Simulation summary

Calculations on tetragonal AuCaF$_{4}$ [No. 140] with r²SCAN yield a shear modulus of 30.6 GPa, a Young's modulus of 81.8 GPa, a Poisson's ratio of 0.33, a density of 6.14 g/cc, an inverse volume compressibility of 80.8 GPa and a universal anisotropy index A^U of 0.15.
With r²SCAN+rVV10, we obtain for monoclinic C$_{18}$H$_{18}$O$_{4}$S$_{2}$ [No. 5] a ⟨q$_{Bader}$⟩(C) of 0.18 e, a ⟨q$_{Bader}$⟩(H) of 0.07 e, a ⟨q$_{Bader}$⟩(O) of -1.19 e and a ⟨q$_{Bader}$⟩(S) of 0.15 e.
With r²SCAN, we obtain for Tb2CoGa8 [P4/mmm] a ⟨q$_{Bader}$⟩(Tb) of 1.33 e, a ⟨q$_{Bader}$⟩(Co) of -0.56 e and a ⟨q$_{Bader}$⟩(Ga) of -0.26 e.
Calculations on tetragonal Ir$_{4}$SrSi$_{3}$ [No. 123] with r²SCAN yield a N(E$_{F}$) with SOC of 0.38 per eV per atom.